First-principles data

Pt2Sn3 intermetallic (P63/mmc) by DFT (PBEsol) => electronic DOS in a window of about ±0.2 eV centered on the Fermi energy 0.326 states/eV per atom
Li4AgInSn2 intermetallic (R-3m) by DFT (PBE) => electronic DOS in a window of about ±0.2 eV centered on the Fermi energy 0.333 states/eV per atom
Li2AuSb (F-43m), +2.4% uniaxial strain along [111] by revPBE => electronic DOS in a window of about ±0.2 eV centered on the Fermi energy 0.077 states/eV per atom
Cu5Co3 intermetallic (P-6m2) by DFT (PBEsol) => electronic DOS in a window of about ±0.2 eV centered on the Fermi energy 1.239 states/eV per atom, spin polarisation of the electronic states near the Fermi level -74.82 %, maximum atom-resolved spin moment 1.660 Bohr magnetons
Y2Hf3C4P (R3m), at the lattice parameters of Sc2Hf3C4P by DFT (PBE) => electronic DOS in a window of about ±0.2 eV centered on the Fermi energy 0.277 states/eV per atom
tin silicide SnSi2 (Imma), shear strain of +4.5% between the [100] and [001] directions by WC => electronic DOS in a window of about ±0.2 eV centered on the Fermi energy 0.151 states/eV per atom
FeRhNi2 intermetallic (Pmm2), at the lattice parameters of FeCoNi2 by optB86b-vdW => electronic DOS in a window of about ±0.2 eV centered on the Fermi energy 1.001 states/eV per atom, spin polarisation of the electronic states near the Fermi level -7.90 %, maximum atom-resolved spin moment 2.748 Bohr magnetons
TiTaAl4 intermetallic (Amm2) by DFT (PBEsol) => electronic DOS in a window of about ±0.2 eV centered on the Fermi energy 0.421 states/eV per atom
Ti2GaAl (Cmmm) by r2SCAN meta-GGA => electronic DOS in a window of about ±0.2 eV centered on the Fermi energy 0.737 states/eV per atom, average vF 3.668 10⁵ m/s
Ti3NiSi4 (Pm), +2.25% biaxial strain in the (001) plane, other dimensions held by r2SCAN meta-GGA => electronic DOS in a window of about ±0.2 eV centered on the Fermi energy 0.460 states/eV per atom
LiIrGa2 intermetallic (Fm-3m) by DFT (PBE) => electronic DOS in a window of about ±0.2 eV centered on the Fermi energy 0.390 states/eV per atom, average vF 8.098 10⁵ m/s
PbSiGe2 (P3m1) by DFT-LDA => electronic DOS in a window of about ±0.2 eV centered on the Fermi energy 0.129 states/eV per atom